With LDA, we obtain for RuAlMo₄N₂ (P6̄m2) (1/1 SL) a calculated band gap of 0.0 eV.
Calculations on GeZrO₃ (R3m) with r2SCAN yield a calculated band gap of 3.9 eV.
With PBEsol, we obtain for TaMoRh2 (P4/mmm) (2 + 2 superlattice) a calculated band gap of 0.0 eV.
With GW (G₀W₀@r²SCAN), we obtain for SnZrO₄ (Pmmn) (2/2 SL) a calculated band gap of 3.7 eV.